- LiMg2InTe4 (I-4): HSE06+D3 calculated band gap 2.56 eV
- arsenic(III) oxide (As4O6) (I-43m): G0W0 with spin-orbit coupling calculated band gap 5.83 eV [measured: As4O6 (phase not stated): band gap 4.0 eV]